Computed values

r2SCANh run on Nb5NaK4O15 (Pm, monoclinic) finished: calculated band gap with spin-orbit coupling = 3.25 eV, density = 4.59 g/cm³, energy above competing phases = 6 meV/atom
r2SCAN's bands with HSE06's correction to the gap (with spin-orbit coupling) run on Sn2BeMgP4 (I-4, tetragonal), temperature: 900, carriers: electrons, doping: 19 finished: calculated band gap with spin-orbit coupling = 1.87 eV